Calculated properties

| Crystal | Space group | Case | Method | Remark | Result |
|---|---|---|---|---|---|
| (0001) face of bare cobalt | - | ordered monolayer of the phosphonic acid C12H11O3P (R-PO(OH)2 → RPO3H* + ½ H2, R = biphenyl-4-yl), 4.76 molecules per nm², 2 per cell | rev-vdW-DF2 | not checked against measurements | per-molecule reaction energy ΔEr (from the uncoated surface and gaseous reactant, ΔEr < 0 favorable) -2.20 eV; reaction energy per unit area relative to the uncoated surface and gas-phase molecules (negative = favorable) -10.5 eV/nm²; substrate work function before coating 5.23 eV |
| monoclinic HfO2 | - | Ir at the Hf position (Ir(Hf)), charge 0, spin 1/2, about C1 symmetry, nucleus: O with 1 Ir at 1.97 Å and 2 Hf at 2.07 to 2.09 Å, 1.97 Å from the atom with the most spin | r²SCAN on HSE06 geometries | - | electric quadrupole interaction constant eQV_zz/h of O-17 -5.45 MHz; ∫(ρ↑ − ρ↓) dV over the atom's Voronoi cell 0.027 electrons |
| monoclinic ZrO2 | P21/c | Au on Zr's site, net spin 1 μB at charge -2 and 0 μB at charge -3, in a metastable form at charge -2 | HSE06 | it has rearranged away from the named sites; such energies were too low in their lab check | vertical emission energy for radiative electron capture at charge state -2 0.65 eV; vertical defect-to-conduction-band transition energy, initial charge -3 3.98 eV |
| AlH3F* → AlH2F* + H* on Al/Ru-terminated RuAl(110) | - | - | harmonic transition-state theory on RPBE//rev-vdW-DF2 | the barrier may be too low, as DFT didn't follow the whole path | log10 k_fwd (s⁻¹) at 200 °C 12.7; log10 k_fwd (s⁻¹) at 300 °C 12.8; log10 k_fwd (s⁻¹) at 400 °C 12.9; log10 kb (s⁻¹ per site, unit coverages) at 300 °C 2.6 |
| β-Si3N4(0001) with 6.0 NH2/nm² and 6.0 NH/nm², then 5.3 HCl/nm² added | - | one impact of a neutral 50 eV Ar atom, incident along the normal, aimed at a point 0.1 Å from the highest Si atom, on a line that passes 1.22 Å from H 4.1 Å above the top and 0.33 Å from H 3.1 Å above the top, slab at 0 K | r²SCAN molecular dynamics | not checked against measurements; the total energy wasn't well conserved; one trajectory, not a mean | kinetic energy of the NH3 (from the loose NH4) ejected from the front 4.15 eV; rotational and vibrational kinetic energy of the NH3 (from the loose NH4) ejected from the front (as it comes clear) 1.24 eV |
| lone W adatom on two epitaxial Mo monolayers strained to the in-plane lattice of the underlying Ru(0001) | - | - | r²SCAN+rVV10 | not checked against measurements; the search for paths was incomplete; a lower route may have been missed; the adatom is partly embedded, or the surface buckles under it; the added element's arrangement is assumed | lowest-barrier direction's hop activation energy 0.493 eV; Ed (hopping, second easiest direction) 0.505 eV |
| threefold-coordinated Si atom with one dangling bond and three Si neighbours, near the interface between HfSiO4 and Si(001) | - | 0.6 Å into the Si from interface 1, the upper (001) face of Si against HfSiO4, total charge 0, reaction: Si-H + H2O → Si-OH + H2 | HSE06 | one path at one site in one model; not checked against measurements | initial state (IS) energy with the noninteracting neutral passivated defect and H2O gas molecule as the reference -0.71 eV; transition-state energy relative to the isolated neutral passivated site and gas-phase H2O 1.47 eV; final-state energy relative to the isolated neutral passivated site and gas-phase H2O -0.04 eV |
| α-Al2O3(0001) bearing 15.3 bridging OH per nm² (hydroxylated) | - | reaction O-H* + TiBr4 → O-TiBr3* + HBr (first ligand exchange), 1.37 nm² cell | rev-vdW-DF2//r²SCAN+rVV10 | not checked against measurements | binding energy of the reactant to the surface (negative if bound) -1.39 eV; reaction energy after byproduct desorption, relative to the separated reactants -0.62 eV; ΔE_rxn (separated reactants → separated products, best site found) -1.20 eV; reaction energy from isolated reactants to adsorbed products (before desorption) -1.08 eV; E_des of the gas-phase product 0.46 eV |